Calculated properties

Crystal  Space group  Case  lab value  Functional  E_f [eV/atom]
Cs1 Hg2 I5  #150  -  -  r2SCAN+rVV10  -0.70
La1 N3 W1  #12  spin-restricted  -  r2SCAN meta-GGA  -1.12
Cd1 F6 Fe1  #5  -  -  r2SCAN+U  -2.24
F3 Mo1 Rb1  #139  -  -  DFT (PBE)  -1.89
As4 C2 Th5  #87  -  -  r2SCAN meta-GGA  -1.29
SrNiSn2Sb  I4mm  -  -  r2SCAN meta-GGA  -0.47
Dy1 In1 Pt1  #189  -  -  DFT (PBE)  -1.00
N2 Nb1  #140  -  -  r2SCAN meta-GGA  -0.54
LiMnTe2  P3121  -  -  r2SCAN meta-GGA  -0.68
Cu2 I1 La2  #166  -  -  DFT (PBE)  -0.60
K1 Na1 O1  #70  -  -  r2SCAN meta-GGA  -1.21
Ca1 Li1 O4 V1  #82  -  -  r2SCAN+U  -2.77
Li1 O3 P1  #72  -  Li1 O3 P1 (monoclinic, P2/c): formation enthalpy -1254.8 kJ/mol (298 K)  HSE06 hybrid DFT  -2.38
Hg6 Se11 Si3  #1  -  -  r2SCAN meta-GGA  -0.33
Al1 Mg3 N3  #10  -  -  r2SCAN meta-GGA  -1.11
SrSm2BeO5  Pmc21  -  -  HSE06 hybrid DFT  -3.25
Cu3 Fe1 S4  #11  -  -  DFT (PBE)  -0.26
Li4 O5 U1  #87  spin-restricted  Li4 O5 U1 (I4/m): formation enthalpy -2639.4 kJ/mol (298.15 K, solution calorimetry)  r2SCAN meta-GGA  -2.71
Co1 Ga5 Lu1  #123  -  -  DFT (PBEsol)  -0.49
Li2SnTeO6  Pnn2  -  -  r2SCAN meta-GGA  -1.75
Cl6 Cu1 K1 Rb2  #14  -  -  r2SCAN+rVV10  -1.63
Hg4 S3  #5  -  -  r2SCAN meta-GGA  -0.19
alpha-RbN3  -  -  formation enthalpy -0.42 kJ/mol (298 K)  r2SCAN+rVV10  -0.24
Ni1 Pd1  #166  -  -  r2SCAN meta-GGA  0.03
Li2EuSn  Fm-3m  -  -  r2SCAN+rVV10  -0.58
Nd2FeOs3B4  C2  no spin  -  DFT (PBE)  -0.39
Y(OH)Se·2H2O  #38  -  -  r2SCAN+rVV10  -1.48
pyrochlore Cd2Os2O7  -  -  -  r2SCAN meta-GGA  -1.24
Fe1 Ga1 Mn3 S6  #173  -  -  HSE06 hybrid DFT  -0.94
Al1 Pt2 Zn1  #123  -  -  r2SCAN meta-GGA  -0.84
Cr1 Fe1 Mn6 Ti4  #166  -  -  r2SCAN meta-GGA  -0.10
O4 Rb2 W1  #70  -  -  DFT (PBE)  -2.21